[transition-state theory on r2SCAN+rVV10] borophosphosilicate glass with three B and two P to 14 Si (modelled as Si28B6P4O75), reaction B-O + HF → B-F + H-O of one molecule with one B-O bond, at one 1.35 Å bond picked as typical, with the attacked B bonded to 3 O, and the leaving O to 1 B and 1 Si at an angle of 142° to the bond (remark: not checked against measurements; the glass is a bond-switching model; the highest of 2 saddles; no tunnelling or back reaction): log₁₀ A (pre-exponential factor A in s⁻¹, with zero-point correction, 900 °C) = 12.1
[r2SCAN+rVV10] MFM capacitor at 0 V (ferroelectric: tetragonal P4mm PbTiO3 (001), both electrodes: Pt (001)), 21 cation planes thick, ending in PbO, fcc Pt strained to fit the film, abrupt single-domain model (remark: not checked against measurements): out-of-plane polarisation at the film centre normalised to the bulk value = 97 %